pristine platinum (111) surface, one impact of a neutral 14.3 eV Xe atom, θi = 45° from the normal, impact parameters b1 = 0.94 Å and b2 = 1.90 Å (both top-layer Pt), Ts = 0 K, depth = 0 at the topmost host atom, negative above
functional: r2SCAN molecular dynamics
remark: one trajectory, not a mean
distance from the impinging particle to its closest neighbor after 90.4 fs of simulation time: 2.17 angstrom
distance from the impinging particle to its closest neighbor after 101.5 fs of simulation time: 2.06 angstrom
distance from the impinging particle to its closest neighbor after 130.6 fs of simulation time: 2.68 angstrom
distance from the impinging particle to its closest neighbor after 170.1 fs of simulation time: 2.88 angstrom
distance from the impinging particle to its closest neighbor after 228.3 fs of simulation time: 3.89 angstrom
distance from the impinging particle to its closest neighbor after 267.2 fs of simulation time: 4.64 angstrom